DFT results

SnVS4 (P2_1/c), neutral vanadium vacancy (Vac(V)), calculated in a cell of 24 atoms
functional: HSE06
N(E) within ~0.4 eV of EF: 0.239 states/eV per atom
spin polarization near EF: -4.93 %
cell spin magnetic moment: 2.942 Bohr magnetons
highest spin magnetic moment among all atomic sites: 1.962 Bohr magnetons